formula, case, method, remark, EA [eV]
InGaS2 (indium gallium sulfide), 2D form, DFT-PBE, doubtful, 4.44
Sb2Te3, "2D form, -0.5% biaxial strain in its plane", PBE+D3(BJ), -, 4.04
ZnCl2 (zinc chloride), "2D form, on the lattice of NiCl2", r2SCAN+rVV10, -, 2.70
CaHI, "sheet, on the lattice of CaHBr", DFT-PBEsol, -, 2.76
Sn2S3Se, 2D form, HSE06@PBE, doubtful, 4.91
MoS2, "sheet, +2.4% biaxial strain in its plane", DFT (LDA), -, 4.57
WTe2 (tungsten telluride), "2D form, -1.5% biaxial strain in its plane", SCAN, -, 3.40
Ge2SSe, "sheet, +1% biaxial strain in its plane", rev-vdW-DF2, -, 3.53
W2S3Se, "2D form, +3% biaxial strain in its plane", DFT-PBEsol, doubtful, 4.03
Ga2TeSe, "2D form, +1.5% uniaxial strain along a shortest lattice vector", DFT-PBE, doubtful, 4.43
WSSe, "sheet, +1.5% uniaxial strain along a shortest lattice vector", DFT-PBEsol, doubtful, 3.38
ScTeCl, 2D form, r2SCAN+rVV10, -, 4.93
Nb2MoWS8 (niobium molybdenum tungsten sulfide), "2D form, -0.5% biaxial strain in its plane", DFT-PBE, -, 5.81
ScInSe2Te, sheet, revPBE, doubtful, 4.62
WMoTe4 (tungsten molybdenum telluride), "2D form, +1.2% biaxial strain in its plane", DFT-PBEsol, -, 3.82
MnBiSbTe4, 2D form, DFT-PBEsol, -, 4.15
SnCdSSe, 2D form, HSEsol, doubtful, 3.51
InS (indium sulfide), "2D form, +2.4% uniaxial strain along a shortest lattice vector", AM05, -, 4.51
Bi2Te3 (bismuth telluride), 2D form, DFT-PBE, -, 4.50
Bi2Se2Te, sheet, DFT-r2SCAN, -, 4.54
W3S5Se, "sheet, +2.25% uniaxial strain along a shortest lattice vector", DFT-PBEsol, doubtful, 3.76
ZrPI, 2D form, DFT-r2SCAN, doubtful, 4.81
WPBr, 2D form, DFT-HSE06, doubtful, 5.51
MgSnBr6 (magnesium tin bromide), 2D form, DFT-r2SCAN, -, 5.24